When ZrO$_{2}$ (polar orthorhombic, No. 29) doped with Y on 6.25% of cation sites and Cl on 3.12% of anion sites (cell and ions relaxed to zero stress, single Zr$_{30}$Y$_{2}$O$_{62}$Cl$_{2}$ SQS cell) is calculated with hybrid DFT (HSE06) (remark: not checked against measurements), the mean high-frequency relative permittivity is 4.67.

When P21/c Hf$_{0.5}$Zr$_{0.5}$O$_{2}$ with 6.25% of the cations replaced by Sr and 12.5% by Ta (cell and ions relaxed to zero stress, single Hf$_{13}$Zr$_{13}$Ta$_{4}$Sr$_{2}$O$_{64}$ SQS cell) is calculated with DFT (r2SCAN) (remark: not checked against measurements), the mean high-frequency relative permittivity is 4.74.

When the P21/c monoclinic phase of Hf$_{0.5}$Zr$_{0.5}$O$_{2}$ with Pr dopants at 12.5% of cation sites and charge-neutralizing O vacancies at 3.12% of sites (cell and ions relaxed to zero stress, single Hf$_{14}$Zr$_{14}$Pr$_{4}$O$_{62}$ SQS cell) is calculated with r2SCAN+rVV10 (remark: not checked against measurements), the mean high-frequency relative permittivity is 4.64.

We ran DFT (PBEsol) on monoclinic (P21/c) HfO$_{2}$ with Se on 1.56% of the anion sites (fully relaxed Hf$_{32}$O$_{63}$Se supercell) (remark: not checked against measurements) and found that its mean high-frequency relative permittivity is 5.12.

We ran r2SCAN+rVV10 on the P21/c monoclinic phase of ZrO$_{2}$ with Ho dopants at 6.25% of cation sites and charge-neutralizing O vacancies at 1.56% of sites (cell and ions relaxed to zero stress, single Zr$_{30}$Ho$_{2}$O$_{63}$ SQS cell) (remark: not checked against measurements) and found that its mean high-frequency relative permittivity is 4.79.

We ran r2SCAN+rVV10 on P21/c ZrO$_{2}$ with 3.12% of the cations replaced by Sr and 6.25% by Nb (cell and ions relaxed to zero stress, single Zr$_{29}$Nb$_{2}$SrO$_{64}$ SQS cell) (remark: not checked against measurements) and found that its mean high-frequency relative permittivity is 4.97.

When tetragonal (P42/nmc) ZrO2 with Gd on 12.5% of the cation sites and compensating vacancies on 3.12% of the O sites (clamped to the polar phase's (001) plane at +2% biaxial strain, in its own lowest orientation, one quasi-random Zr28Gd4O62 cell) is calculated with r2SCAN+rVV10 (remark: not checked against measurements; the tetragonal cell is distorted, and is tetragonal only on average), the mean high-frequency relative permittivity is 4.80.

We ran r2SCAN+rVV10 on Hf$_{0.5}$Zr$_{0.5}$O$_{2}$:(Sc,P) in the polar Pca2₁ phase, on 6.25% and 6.25% of cation sites respectively (cell and ions relaxed to zero stress, single Hf$_{14}$Zr$_{14}$Sc$_{2}$P$_{2}$O$_{64}$ SQS cell) (remark: not checked against measurements) and found that its mean high-frequency relative permittivity is 4.77.